First-principles data

When GeBi2Sb2Te7 in No. 156 is calculated with r²SCAN (remark: doubtful: the result may have an error that comes from the set-up or the analysis), the effective mass of electrons is 0.11 mₑ. We ran HSE06@PBE on LiHS in No. 26 (-1% [010] uniaxial strain) and found that its calculated Eg is 4.57 eV. When VSiC2 in No. 156 (at the lattice parameters of NbSiC2) is calculated with GGA-PBEsol, the ⟨dNN⟩ is 1.970 Å and the avg. NN distance at the V site (4 neighbors) is 2.028 Å. When WNi2Sr3O9 in No. 164 is calculated with PBE+U, the formation energy per atom is -2.32 eV atom⁻¹.